Relaxed structures from a DFT study of an O vacancy near the interface of amorphous HfO2 on monolayer WS2

They can include metastable forms and reference structures, such as a clean host or a free molecule. Learned potentials proposed many of the starting structures, and made any amorphous part.

A periodic cell (H8Hf46O95S32W16, charge +2), relaxed in HSE06+D3(BJ):
197
Lattice="12.6808 0 0 0 10.9819 0 0 0 19.6542" pbc="T T T"
S 1.166 1.2 1.521
S 4.33 1.21 1.512
S 7.503 1.214 1.509
S 10.687 1.221 1.534
S 2.748 3.947 1.507
S 5.922 3.95 1.505
S 9.106 3.949 1.524
S 12.271 3.951 1.505
S 1.17 6.708 1.498
S 4.323 6.708 1.505
S 7.515 6.714 1.509
S 10.685 6.7 1.494
S 5.912 9.45 1.531
S 2.752 9.462 1.509
S 9.089 9.46 1.533
S 12.273 9.462 1.497
W 5.924 5.789 3.048
W 12.272 5.789 3.047
W 10.695 8.53 3.043
W 2.749 0.299 3.072
W 5.917 0.303 3.068
W 9.084 0.309 3.067
W 12.274 0.291 3.073
W 1.17 3.036 3.064
W 4.337 3.041 3.058
W 7.505 3.043 3.057
W 10.693 3.056 3.075
W 2.753 5.783 3.05
W 9.095 5.794 3.052
W 1.171 8.534 3.052
W 4.327 8.532 3.063
W 7.498 8.528 3.064
S 1.164 1.208 4.622
S 4.335 1.218 4.619
S 7.496 1.221 4.619
S 10.674 1.217 4.618
S 2.76 3.961 4.609
S 5.923 3.965 4.601
S 9.09 3.971 4.61
S 12.28 3.979 4.611
S 1.176 6.701 4.601
S 4.339 6.695 4.599
S 7.506 6.7 4.603
S 10.683 6.703 4.595
S 2.747 9.442 4.617
S 5.914 9.446 4.619
S 9.097 9.43 4.583
S 12.274 9.432 4.598
H 8.973 10.096 6.713
H 11.341 7.505 6.988
H 8.997 3.417 7.141
O 2.449 2.022 7.236
O 11.941 10.668 7.333
O 12.064 2.576 7.356
H 6.299 5.473 7.425
O 12.189 7.569 7.435
O 9.168 10.762 7.377
Hf 10.738 1.181 7.523
O 1.603 4.801 7.647
O 6.693 6.349 7.554
O 3.613 6.713 7.618
O 5.328 3.948 7.788
O 8.936 2.854 7.926
O 4.3 9.819 7.877
O 1.921 9.801 8.059
O 5.163 1.127 8.276
Hf 1.053 2.891 8.329
Hf 3.611 4.835 8.269
Hf 3.092 0.543 8.358
O 11.083 5.008 8.393
O 7.562 9.015 8.533
Hf 0.002 9.331 8.527
Hf 6.57 2.644 8.639
Hf 0.14 5.885 8.599
Hf 3.273 8.248 8.729
Hf 5.967 10.243 8.878
O 1.319 7.551 9.169
O 7.481 0.708 9.283
Hf 7.206 7.081 9.251
O 10.433 0.762 9.432
O 1.076 1.189 9.352
O 9.129 6.476 9.435
Hf 9.096 10.094 9.447
O 7.492 4.45 9.545
O 10.72 8.899 9.491
O 3.035 3.303 9.579
Hf 9.62 4.451 9.608
O 5.297 8.113 9.63
O 0.722 4.319 10.026
O 3.638 5.726 10.137
O 3.146 0.185 10.381
O 5.961 2.607 10.509
O 12.177 6.562 10.463
O 0.533 9.723 10.493
O 11.157 3.256 10.594
O 5.742 10.605 10.808
O 3.083 8.359 10.91
O 8.466 8.6 10.933
O 8.564 2.726 11.043
Hf 10.203 7.401 10.962
O 6.549 6.287 11.072
Hf 1.211 0.601 11.233
Hf 10.281 1.634 11.282
Hf 0.918 7.901 11.278
O 8.852 0.011 11.355
Hf 7.067 1.093 11.403
Hf 2.842 4.164 11.375
O 10.264 5.377 11.41
Hf 4.677 6.986 11.385
Hf 6.846 4.237 11.519
Hf 12.192 4.737 11.639
Hf 4.015 10.217 11.922
O 1.466 5.691 12.02
O 12.022 0.781 12.083
O 1.802 2.442 12.149
O 4.859 4.49 12.183
O 11.669 8.227 12.16
O 5.241 8.66 12.602
Hf 8.262 9.375 12.848
O 2.105 10.526 12.75
O 4.495 0.755 13.025
O 6.826 2.527 12.986
O 8.199 4.728 13.026
O 9.274 7.42 13.059
O 3.754 6.667 13.197
O 1.514 8.104 13.195
O 7.05 10.922 13.198
O 9.907 1.736 13.291
O 12.338 3.595 13.451
O 9.999 9.864 13.54
O 2.784 4.254 13.669
O 12.265 6.185 13.806
Hf 11.34 0.333 13.974
O 6.1 6.169 14.055
Hf 1.811 6.265 14.068
Hf 11.051 7.909 14.069
Hf 1.377 2.816 14.162
Hf 8.562 3.02 14.171
Hf 5.852 1.182 14.352
Hf 4.653 4.778 14.367
Hf 8.108 6.283 14.446
Hf 5.039 7.89 14.453
O 7.252 8.378 14.517
Hf 1.533 9.656 14.524
O 12.208 9.544 14.615
O 0.709 0.856 14.756
O 3.596 9.391 14.932
O 4.799 2.831 15.015
Hf 11.671 4.703 15.217
O 10.162 6.125 15.189
O 7.597 1.758 15.406
O 10.188 3.331 15.409
O 1.091 4.733 15.376
O 7.829 4.471 15.461
O 3.604 6.314 15.486
O 1.211 7.658 15.568
O 10.494 0.666 15.738
O 10.088 8.472 15.883
O 2.29 2.549 16.038
O 5.3 0.457 16.165
O 8.328 10.385 16.288
O 5.427 4.948 16.367
O 5.447 8.417 16.44
O 12.415 2.915 16.484
O 8.025 6.778 16.51
Hf 7.441 8.717 16.658
O 1.718 9.979 16.695
Hf 3.915 9.897 16.887
Hf 4.283 2.4 16.952
Hf 1.149 1.108 17.117
Hf 10.574 2.132 17.062
O 11.782 5.494 17.129
Hf 10.24 6.84 17.186
Hf 10.456 10.079 17.168
Hf 7.59 1.073 17.322
Hf 7.25 4.501 17.334
Hf 1.325 4.151 17.381
Hf 1.169 7.958 17.446
Hf 4.033 6.08 17.471
O 8.685 2.889 17.615
O 12.008 0.426 17.668
O 3.263 0.752 17.672
O 6.148 2.656 17.745
O 3.403 4.137 17.729
O 3.274 8.187 17.846
O 11.829 8.308 17.758
O 1.855 6.098 17.903
O 9.465 0.609 18.145
O 9.12 8.563 18.186
O 6.581 10.231 18.161
O 9.017 5.47 18.313
O 1.206 2.541 18.499
O 5.902 5.894 18.504
H 9.447 4.851 18.91
H 8.983 8.695 19.134
H 6.482 10.04 19.1
H 6.147 6.246 19.363

A periodic cell (H8Hf46O95S32W16, charge +2), relaxed in HSE06+D3(BJ):
197
Lattice="12.6808 0 0 0 10.9819 0 0 0 19.6542" pbc="T T T"
S 1.229 1.226 1.549
S 4.388 1.234 1.537
S 7.564 1.234 1.527
S 2.81 3.973 1.534
S 5.982 3.978 1.522
S 9.171 3.978 1.531
S 12.341 3.976 1.525
S 1.237 6.735 1.522
S 4.387 6.739 1.536
S 7.574 6.74 1.528
S 10.755 6.73 1.516
S 2.821 9.487 1.539
S 12.342 9.489 1.524
S 10.755 1.242 1.561
S 5.976 9.475 1.568
S 9.156 9.487 1.559
W 2.812 0.325 3.103
W 5.979 0.332 3.092
W 9.146 0.335 3.089
W 12.338 0.315 3.102
W 1.234 3.061 3.092
W 4.401 3.066 3.08
W 7.569 3.07 3.069
W 10.756 3.083 3.091
W 2.817 5.809 3.077
W 5.988 5.814 3.071
W 9.159 5.82 3.066
W 12.339 5.814 3.069
W 1.237 8.559 3.078
W 4.393 8.558 3.098
W 7.565 8.552 3.089
W 10.763 8.556 3.067
S 4.399 1.247 4.646
S 10.732 1.247 4.637
S 7.559 1.253 4.637
S 2.826 3.986 4.635
S 5.991 3.988 4.619
S 9.152 3.997 4.622
S 12.339 4.004 4.631
S 1.239 6.726 4.627
S 4.405 6.717 4.629
S 7.574 6.722 4.624
S 10.744 6.725 4.612
S 2.809 9.467 4.648
S 5.984 9.475 4.647
S 9.164 9.455 4.604
S 12.34 9.456 4.624
S 1.225 1.234 4.651
H 8.962 10.122 6.691
H 11.323 7.541 6.943
H 8.988 3.418 7.126
O 2.444 2.047 7.255
O 11.912 10.687 7.314
O 12.036 2.597 7.35
H 6.267 5.474 7.423
O 12.165 7.599 7.404
O 9.143 10.785 7.362
Hf 10.713 1.203 7.52
O 6.676 6.344 7.546
O 1.586 4.805 7.624
O 3.596 6.706 7.65
O 5.3 3.95 7.801
O 8.928 2.858 7.913
O 4.271 9.859 7.868
O 1.891 9.839 8.056
O 5.138 1.147 8.296
Hf 1.017 2.902 8.335
Hf 3.58 4.822 8.285
O 11.03 5.04 8.342
Hf 3.073 0.58 8.384
O 7.537 9.025 8.503
Hf 12.65 9.351 8.503
Hf 6.554 2.649 8.642
Hf 0.105 5.888 8.557
Hf 3.233 8.287 8.687
Hf 5.945 10.257 8.876
O 1.286 7.566 9.133
Hf 7.192 7.091 9.235
O 7.463 0.713 9.274
O 10.423 0.757 9.428
O 1.035 1.199 9.365
O 9.102 6.475 9.417
Hf 9.075 10.098 9.415
O 7.48 4.437 9.541
O 10.705 8.9 9.466
O 2.993 3.296 9.605
Hf 9.603 4.449 9.575
O 5.281 8.144 9.588
O 0.611 4.322 9.925
O 3.656 5.678 10.177
O 3.116 0.224 10.42
O 12.171 6.56 10.446
O 5.943 2.605 10.515
O 0.503 9.734 10.489
O 11.113 3.235 10.572
O 3.053 8.392 10.845
O 5.719 10.621 10.81
Hf 10.198 7.393 10.931
O 8.443 8.585 10.88
O 8.536 2.705 11.042
O 6.498 6.274 11.053
Hf 1.17 0.6 11.243
Hf 0.887 7.911 11.237
Hf 10.259 1.615 11.286
Hf 4.65 7.064 11.313
O 8.836 10.978 11.326
Hf 7.052 1.11 11.416
Hf 2.935 4.129 11.429
O 10.257 5.375 11.374
Hf 6.846 4.225 11.523
Hf 12.179 4.707 11.591
Hf 4 10.252 11.949
O 1.457 5.577 12.015
O 12 0.811 12.142
O 1.741 2.461 12.126
O 11.65 8.236 12.138
O 4.887 4.332 12.255
O 5.229 8.667 12.555
Hf 8.262 9.366 12.782
O 2.081 10.559 12.802
O 6.85 2.503 13.037
O 8.213 4.742 12.998
O 9.268 7.442 13.009
O 4.546 0.744 13.069
O 3.753 6.626 13.114
O 1.549 8.042 13.121
O 7.11 10.925 13.18
O 9.864 1.755 13.294
O 12.291 3.703 13.475
O 9.974 9.897 13.516
O 2.826 4.181 13.688
O 12.269 6.288 13.851
Hf 11.282 0.386 14.047
Hf 1.83 6.196 14.032
Hf 1.315 2.855 14.115
O 6.087 6.056 14.09
Hf 11.027 7.993 14.055
Hf 8.554 3.053 14.176
Hf 5.916 0.973 14.447
Hf 4.715 4.579 14.412
Hf 8.1 6.331 14.387
Hf 4.989 7.776 14.375
O 7.222 8.373 14.465
Hf 1.562 9.517 14.507
O 12.232 9.589 14.555
O 0.541 1.052 14.88
O 3.562 9.205 14.9
O 4.806 2.612 15.153
O 10.097 6.282 15.22
Hf 11.662 4.91 15.298
O 10.271 3.404 15.373
O 7.932 4.569 15.433
O 1.042 4.691 15.384
O 3.581 6.058 15.43
O 7.554 1.838 15.489
O 1.318 7.623 15.492
O 10.379 0.773 15.785
O 5.72 10.438 15.752
O 10.045 8.722 15.872
O 2.198 2.61 16.033
O 5.502 4.723 16.449
O 5.294 7.857 16.403
O 7.905 6.872 16.521
Hf 7.175 8.863 16.579
O 1.642 9.897 16.657
O 8.242 10.508 16.711
O 12.039 6.346 16.877
Hf 4.007 9.679 16.877
Hf 1.27 0.958 17.004
Hf 10.588 2.34 17.116
Hf 4.26 2.537 17.096
O 12.063 3.686 17.152
Hf 10.248 7.204 17.185
O 3.459 0.642 17.276
Hf 7.412 4.951 17.275
Hf 10.38 10.292 17.291
Hf 7.678 1.349 17.435
Hf 1.41 4.078 17.417
Hf 4.034 6.18 17.414
Hf 0.954 7.795 17.37
O 12.02 0.705 17.566
O 8.594 3.181 17.631
O 3.139 8.092 17.821
O 3.47 4.201 17.869
O 1.845 6.031 17.906
O 11.719 8.673 17.859
O 5.927 2.052 17.992
O 5.847 9.671 18.111
O 9.005 8.668 18.218
O 9.547 0.926 18.305
O 9.226 5.703 18.298
O 1.465 2.36 18.404
O 5.9 5.973 18.51
H 9.638 5.097 18.919
H 5.852 9.46 19.051
H 8.892 8.677 19.175
H 6.112 6.408 19.34

A periodic cell (H8Hf46O95S32W16, charge +1, net moment 1 μB), relaxed in HSE06+D3(BJ):
197
Lattice="12.6808 0 0 0 10.9819 0 0 0 19.6542" pbc="T T T"
S 1.302 1.355 1.539
S 4.455 1.359 1.538
S 7.627 1.357 1.517
S 10.819 1.364 1.548
S 2.877 4.096 1.549
S 6.042 4.099 1.524
S 9.236 4.092 1.528
S 12.405 4.093 1.53
S 1.306 6.845 1.521
S 7.629 6.849 1.512
S 10.817 6.837 1.503
S 4.449 6.862 1.548
S 2.892 9.606 1.53
S 6.042 9.602 1.545
S 9.224 9.607 1.533
S 12.412 9.604 1.504
W 10.828 8.672 3.045
W 2.878 0.444 3.096
W 6.047 0.447 3.085
W 12.402 0.431 3.083
W 9.213 0.451 3.072
W 1.297 3.181 3.099
W 4.468 3.187 3.089
W 7.635 3.19 3.065
W 10.817 3.198 3.091
W 2.881 5.932 3.088
W 6.051 5.934 3.072
W 9.219 5.935 3.057
W 12.401 5.931 3.068
W 1.304 8.677 3.065
W 4.465 8.685 3.093
W 7.628 8.673 3.068
S 1.284 1.344 4.64
S 4.467 1.359 4.644
S 7.63 1.368 4.626
S 10.795 1.351 4.627
S 2.891 4.104 4.646
S 6.061 4.109 4.623
S 9.215 4.115 4.621
S 12.398 4.12 4.636
S 4.474 6.847 4.633
S 7.64 6.848 4.615
S 10.801 6.848 4.596
S 1.299 6.851 4.627
S 2.874 9.588 4.638
S 6.059 9.594 4.64
S 9.232 9.569 4.579
S 12.403 9.571 4.604
H 8.989 10.104 6.685
H 11.3 7.471 6.937
H 8.986 3.393 7.146
O 2.469 2.019 7.254
O 11.887 10.649 7.302
O 12.043 2.56 7.355
H 6.276 5.424 7.445
O 12.145 7.536 7.389
O 9.132 10.768 7.363
Hf 10.707 1.181 7.542
O 1.585 4.754 7.633
O 6.697 6.288 7.566
O 3.613 6.628 7.67
O 5.306 3.886 7.823
O 8.927 2.817 7.921
O 4.281 9.8 7.861
O 1.889 9.778 8.015
O 5.143 1.095 8.301
Hf 1.025 2.851 8.347
Hf 3.58 4.743 8.304
O 10.999 4.991 8.337
Hf 3.076 0.522 8.362
O 7.536 8.979 8.499
Hf 12.641 9.295 8.462
Hf 0.086 5.82 8.561
Hf 6.561 2.595 8.682
Hf 3.23 8.229 8.67
Hf 5.953 10.214 8.876
O 1.278 7.506 9.099
O 7.47 0.672 9.276
O 1.046 1.12 9.334
Hf 7.186 7.045 9.262
O 10.426 0.72 9.441
O 9.091 6.419 9.425
O 10.695 8.848 9.447
Hf 9.078 10.056 9.412
O 2.962 3.216 9.617
O 7.474 4.377 9.583
Hf 9.598 4.396 9.596
O 5.281 8.081 9.594
O 0.559 4.258 9.909
O 3.688 5.563 10.2
O 3.147 0.171 10.385
O 12.166 6.511 10.445
O 0.48 9.683 10.438
O 5.941 2.543 10.556
O 11.096 3.186 10.601
O 3.046 8.309 10.807
O 5.762 10.561 10.813
Hf 10.19 7.339 10.932
O 8.428 8.526 10.86
O 8.533 2.641 11.054
O 6.49 6.213 11.094
Hf 1.181 0.541 11.223
Hf 0.866 7.882 11.197
Hf 10.267 1.563 11.324
Hf 4.626 6.993 11.311
O 8.848 10.915 11.327
O 10.245 5.328 11.381
Hf 7.076 1.059 11.452
Hf 2.949 4.015 11.465
Hf 6.857 4.155 11.579
Hf 12.176 4.662 11.628
Hf 4.031 10.203 11.927
O 1.489 5.449 11.99
O 12.015 0.729 12.139
O 1.739 2.356 12.138
O 11.627 8.195 12.135
O 4.893 4.241 12.313
O 5.231 8.604 12.523
O 2.104 10.408 12.676
Hf 8.247 9.282 12.767
O 9.245 7.375 12.996
O 4.589 0.669 13.074
O 6.896 2.433 13.083
O 8.214 4.67 13.064
O 3.759 6.56 13.143
O 1.525 7.942 13.06
O 7.146 10.867 13.206
O 9.863 1.677 13.326
O 12.261 3.567 13.447
O 9.967 9.805 13.502
O 2.797 4.056 13.7
O 12.219 6.142 13.7
Hf 11.272 0.232 14.031
Hf 1.819 6.114 13.997
Hf 11.027 7.864 14.055
Hf 1.282 2.731 14.164
O 6.036 5.97 14.201
Hf 8.605 3.011 14.294
Hf 4.668 4.482 14.449
Hf 8.06 6.279 14.415
Hf 5.016 7.752 14.362
O 7.187 8.321 14.418
Hf 1.563 9.455 14.432
Hf 5.951 0.918 14.472
O 12.225 9.434 14.559
O 0.86 0.698 14.744
O 3.558 9.159 14.845
O 4.807 2.518 15.153
Hf 11.594 4.806 15.248
O 10.017 6.176 15.161
O 0.988 4.612 15.339
O 1.402 7.55 15.407
O 10.268 3.25 15.527
O 7.872 4.535 15.534
O 3.491 5.878 15.471
O 7.577 1.819 15.562
O 5.723 10.328 15.694
O 10.508 0.63 15.779
O 9.931 8.718 15.868
O 2.256 2.542 16.081
O 5.255 7.829 16.381
O 11.998 6.568 16.477
O 7.87 6.944 16.498
O 5.326 4.525 16.6
Hf 7.124 8.921 16.583
O 1.659 9.733 16.613
Hf 1.297 0.78 16.846
Hf 3.943 9.537 16.857
O 8.173 10.566 17.011
Hf 4.276 2.482 17.106
Hf 10.175 7.161 17.135
Hf 11.243 2.161 17.152
O 11.871 4.131 17.235
O 3.369 0.557 17.309
Hf 1.263 4.006 17.309
Hf 7.242 5.077 17.346
Hf 0.855 7.752 17.263
Hf 10.323 10.221 17.306
Hf 3.841 6.032 17.448
O 12.132 0.225 17.498
Hf 7.763 1.562 17.529
O 1.669 5.949 17.848
O 3.073 7.955 17.8
O 5.824 1.6 17.941
O 11.621 8.545 17.909
O 3.274 4.021 18.01
O 0.615 2.277 18.121
O 7.901 3.438 18.131
O 5.71 9.466 18.146
O 9.758 1.234 18.187
O 8.975 8.593 18.244
O 9.179 5.709 18.264
O 5.693 6.078 18.526
H 5.872 10.315 18.57
H 9.559 4.96 18.73
H 5.865 6.802 19.132
H 8.865 8.509 19.194

A periodic cell (H8Hf46O95S32W16), relaxed in HSE06+D3(BJ):
197
Lattice="12.6808 0 0 0 10.9819 0 0 0 19.6542" pbc="T T T"
S 1.306 1.338 1.54
S 4.458 1.342 1.541
S 7.631 1.34 1.52
S 10.822 1.347 1.547
S 6.044 4.084 1.526
S 9.238 4.076 1.528
S 12.409 4.077 1.532
S 1.31 6.828 1.524
S 7.632 6.833 1.515
S 10.82 6.821 1.505
S 2.895 9.589 1.533
S 6.045 9.583 1.547
S 9.227 9.591 1.536
S 12.415 9.587 1.506
S 2.88 4.079 1.552
S 4.452 6.844 1.553
W 10.831 8.655 3.048
W 2.881 0.427 3.1
W 6.05 0.429 3.088
W 9.217 0.434 3.075
W 12.405 0.416 3.085
W 1.3 3.164 3.101
W 4.471 3.17 3.092
W 7.638 3.174 3.067
W 10.82 3.181 3.091
W 2.884 5.914 3.093
W 6.054 5.918 3.076
W 9.223 5.918 3.058
W 12.404 5.914 3.071
W 1.307 8.659 3.068
W 4.469 8.668 3.097
W 7.632 8.656 3.072
S 1.286 1.328 4.644
S 4.47 1.342 4.647
S 10.799 1.337 4.629
S 7.634 1.351 4.629
S 2.893 4.087 4.649
S 6.064 4.092 4.626
S 9.219 4.098 4.622
S 12.4 4.103 4.638
S 1.301 6.834 4.631
S 4.477 6.829 4.638
S 7.644 6.831 4.618
S 10.804 6.83 4.599
S 2.877 9.571 4.641
S 6.063 9.577 4.644
S 9.236 9.554 4.583
S 12.405 9.555 4.606
H 9.011 10.101 6.697
H 11.26 7.475 6.975
H 8.992 3.401 7.156
O 2.473 2.033 7.254
O 11.882 10.655 7.295
O 12.043 2.566 7.357
O 12.125 7.542 7.387
O 9.133 10.776 7.367
H 6.276 5.43 7.463
Hf 10.707 1.189 7.56
O 1.584 4.764 7.636
O 6.707 6.292 7.57
O 3.616 6.628 7.676
O 5.307 3.891 7.832
O 8.927 2.815 7.922
O 4.285 9.807 7.853
O 1.889 9.787 7.998
O 5.15 1.1 8.295
Hf 3.578 4.742 8.322
O 10.984 5.003 8.334
Hf 3.077 0.53 8.359
Hf 1.026 2.859 8.358
O 7.544 8.983 8.507
Hf 12.64 9.303 8.458
Hf 0.078 5.825 8.568
Hf 6.567 2.599 8.691
Hf 3.228 8.238 8.661
Hf 5.956 10.217 8.877
O 1.271 7.518 9.081
O 7.476 0.677 9.276
O 1.05 1.122 9.329
Hf 7.189 7.048 9.272
O 9.091 6.433 9.438
O 10.695 8.856 9.446
Hf 9.08 10.063 9.428
O 10.434 0.725 9.453
O 2.946 3.218 9.624
O 7.477 4.383 9.588
Hf 9.599 4.406 9.613
O 5.285 8.091 9.586
O 0.535 4.266 9.898
O 3.7 5.55 10.209
O 3.16 0.182 10.374
O 12.168 6.53 10.447
O 0.473 9.699 10.421
O 5.941 2.544 10.557
O 11.087 3.196 10.61
O 3.044 8.308 10.784
O 5.774 10.561 10.81
O 8.437 8.543 10.878
Hf 10.196 7.352 10.95
O 8.532 2.643 11.057
O 6.484 6.217 11.094
Hf 1.19 0.562 11.232
Hf 0.86 7.909 11.193
Hf 10.277 1.57 11.347
Hf 4.619 7.001 11.305
O 8.855 10.929 11.337
O 10.245 5.343 11.386
Hf 7.079 1.064 11.462
Hf 2.947 3.997 11.496
Hf 6.856 4.157 11.59
Hf 12.178 4.673 11.645
Hf 4.041 10.212 11.924
O 1.497 5.432 11.981
O 12.023 0.734 12.145
O 1.732 2.358 12.137
O 11.631 8.214 12.144
O 4.897 4.223 12.327
O 5.213 8.604 12.525
O 2.111 10.376 12.629
Hf 8.282 9.301 12.793
O 9.26 7.389 13.01
O 1.518 7.942 13.047
O 4.6 0.681 13.061
O 6.899 2.437 13.081
O 8.214 4.677 13.062
O 3.752 6.556 13.12
O 7.152 10.871 13.212
O 9.88 1.698 13.339
O 12.255 3.579 13.426
O 9.998 9.833 13.511
O 2.796 4.049 13.718
O 12.21 6.131 13.661
Hf 1.822 6.112 13.987
Hf 11.313 0.26 14.073
Hf 11.048 7.858 14.081
Hf 1.249 2.718 14.235
O 6.032 5.967 14.187
Hf 8.606 3.02 14.303
Hf 8.058 6.286 14.417
Hf 5.001 7.737 14.364
O 7.182 8.325 14.415
Hf 1.576 9.468 14.424
Hf 5.952 0.922 14.48
Hf 4.666 4.472 14.456
O 12.232 9.439 14.588
O 0.977 0.633 14.685
O 3.565 9.175 14.833
O 4.826 2.519 15.167
Hf 11.613 4.778 15.228
O 10.004 6.147 15.153
O 1.006 4.658 15.331
O 1.433 7.559 15.388
O 7.835 4.536 15.529
O 3.517 5.912 15.452
O 7.578 1.817 15.557
O 10.229 3.268 15.556
O 5.713 10.339 15.694
O 10.444 0.613 15.773
O 9.908 8.708 15.861
O 2.302 2.556 16.086
O 11.992 6.627 16.373
O 5.248 7.842 16.379
O 7.853 6.942 16.494
O 5.31 4.532 16.611
Hf 7.108 8.922 16.578
O 1.66 9.738 16.611
Hf 1.254 0.81 16.82
Hf 3.922 9.551 16.854
O 8.146 10.564 17.011
Hf 11.268 2.2 17.113
Hf 4.267 2.476 17.12
Hf 10.177 7.159 17.117
Hf 0.85 7.763 17.235
O 3.364 0.564 17.309
Hf 1.238 3.979 17.292
O 11.848 4.18 17.255
Hf 7.226 5.083 17.343
Hf 10.304 10.244 17.308
Hf 3.816 6.027 17.442
O 12.121 0.219 17.478
Hf 7.78 1.568 17.525
O 1.647 5.951 17.815
O 3.069 7.958 17.806
O 5.836 1.594 17.949
O 11.617 8.521 17.914
O 3.261 4.026 18.018
O 7.891 3.449 18.137
O 5.692 9.492 18.147
O 9.754 1.202 18.187
O 0.609 2.286 18.169
O 8.964 8.588 18.237
O 9.171 5.716 18.263
O 5.674 6.095 18.529
H 5.855 10.373 18.506
H 9.565 4.939 18.666
H 5.845 6.861 19.082
H 8.858 8.479 19.184
